According to r²SCAN, As3Ir4La2Sn (#115) has a σ_abs/V for a small spherical nanoparticle in water at λ = 400–700 nm of 14 μm²/μm³ and a σ_abs/V for a small spherical nanoparticle in water at λ = 700–1350 nm of 5.9 μm²/μm³.

At the r2SCAN+rVV10 level, C10H8N2O4Zn (#2) shows a theoretical band gap Eg of 3.04 eV.

At the r²SCAN level, Cu3F4H2O2 (#14) shows a first-order pressure coefficient of the electronic gap of -39.6 meV/GPa, a theoretical ∂Eg/∂(ln V) of 2.44 eV, a theoretical hydrostatic deformation potential of the lowest direct gap (dE/d ln V) of 2.44 eV, a volume scaling exponent of the magnetic moment of 0.02 and a hydrostatic bulk modulus of 61.7 GPa.

According to r²SCAN, AgZn3InS5 (P1) has a CBM effective mass of 0.20 m_e.